- low-density amorphous InGaZnO4 (5.24 g/cm³), O atom (bonded to 1 In and 2 Zn; 3.00 Å from the defect) at an O vacancy holding one H (charge +1; as H on metal; the missing O was bonded to 2 Ga and 1 Zn; nearest metals Ga at 1.8 Å, Zn at 2.0 Å, Ga at 2.7 Å, Zn at 3.1 Å and Zn at 3.6 Å): DFT-r2SCAN (remark: not checked against measurements; a learned potential made the glass; without the cell's charged background, about 0.2 eV higher per unit of positive charge; with the core hole its sign may differ) initial-state O 1s binding-energy shift (relative to its element's mean in the defect-free film) 0.18 eV, initial-state O 1s binding-energy shift (relative to the same atom without the defect) 0.21 eV